Calculated properties

rhombohedral MgCN2 (R-3m, #166), under 4 GPa / GLLB-SC (remark: doubtful: the differences between the cells may be largely numerical noise or rounding) / electron effective mass: 1.12 m_e
MgCu2GeTe4 (I-42m), +4.5% biaxial strain in the (001) plane / r²SCAN / theoretical bandgap: 0.22 eV
monoclinic TaNb3PN3 (Cm, #8) / r²SCAN / mean nearest-neighbour (NN) distance of phosphorus for a coordination number of 6: 2.423 Å / mean nearest-neighbour (NN) distance of nitrogen for a coordination number of 6: 2.283 Å
tetragonal NaCuC2 (P4/mmm, #123), +1% [100] uniaxial strain, lateral dimensions fixed / r2SCAN+D4 (remark: doubtful) / orientationally averaged electronic relative permittivity ε_r,∞: 4.573 / n_avg (long-wavelength limit, mean over directions): 2.138
hexagonal CsBeAs (P-6m2, #187) / r²SCAN / average volume per atom: 26.5 Å^3/atom
PtN2 (Pa-3), +0.75% uniaxial strain along [001] / MACE-MPA-0 (machine-learned potential) / strain energy per atom: 0.725 meV per atom / σ_uniaxial (tensile > 0): 3.149 GPa
monoclinic Li2ThSnSe4 (P2/m, #10), under biaxial strain of -3% in the (001) plane / GGA-PBEsol / strain energy per atom: 10.38 meV per atom / half-trace of the in-plane stress tensor (compression negative): -2.404 GPa
trigonal Sc3Sb2Se (P-3m1, #164), using the Y3Sb2Se cell parameters / HSE12s+SOC / theoretical bandgap: 0.00 eV
trigonal Ru3Cu2Ag (P3m1, #156), using the Ru3Ir2Ag cell parameters / GGA-PBEsol / magnetic moment: 0.07 Bohr magnetons per atom
orthorhombic HfV2WN4 (Pmm2, #25) / HSE06 (remark: doubtful: it includes the strain energy of another functional's geometry) / E_f: -1.04 eV/atom
zinc-blende BeSe (F-43m, #216), (001) in-plane biaxial strain of +3%, no out-of-plane cell relaxation / LDA / theoretical minimum direct energy gap: 3.870 eV; vs expt.: unstrained BeSe (zincblende, F-43m): smallest direct gap 5.5 eV (direct gap at zone centre)
tetragonal FeIr3 (P4/mmm, #123), under biaxial strain of +1.2% in the (110) plane / r²SCAN / average volume per atom: 14.0 Å^3/atom
trigonal MgYPt2Si2 (P-3m1, #164) / HSE06 (remark: doubtful: it includes the strain energy of another functional's geometry) / E_f: -1.07 eV/atom
tetragonal MgSe (P4_2/mnm, #136) / BEEF-vdW / average volume per atom: 28.3 Å^3/atom
tetragonal Mo2PtRh (P4/mmm, #123) / GGA-PBEsol / bulk modulus K: 302 GPa
1T-VSe2 (P-3m1), -1% uniaxial strain along [0001] / LDA / magnetic moment: 0.00 Bohr magnetons per atom
trigonal Ru2Al2Ge (P-3m1, #164) / r²SCAN / E_f: -0.41 eV/atom
tetragonal GaGe2P (I-42d, #122) / N12 / harmonic mean of the directional hole effective masses: 0.083 m_e
tetragonal perovskite PbTiO3, applied [100]–[001] shear of +2.4% / HSE06 / theoretical bandgap: 2.99 eV
CaSe3 (Aea2), on the lattice of CaS3 / HSE06 / theoretical bandgap: 0.73 eV
CaAu2In (P4/mmm) / vdW-DF-cx / DOS near E_F (about ±0.2 eV): 0.352 states/eV per atom / average v_F: 9.049 10⁵ m/s / Voigt–Reuss–Hill shear modulus: 28.94 GPa / E_VRH: 77.08 GPa / elastic constant C11: 117.4 GPa / elastic constant C12: 44.93 GPa
tetragonal Al2PSb (P-4m2, #115), under biaxial strain of +2% in the (110) plane / HSE06 / theoretical bandgap: 1.13 eV
tetragonal ScPtRhZn (I-4m2, #119) / MACE-MPA-0 (machine-learned potential) / average volume per atom: 15.5 Å^3/atom
rhombohedral Si5GeSn4 (R3m, #160), under 2 GPa / GGA-PBEsol / DOS near E_F (about ±0.2 eV): 0.030 states/eV per atom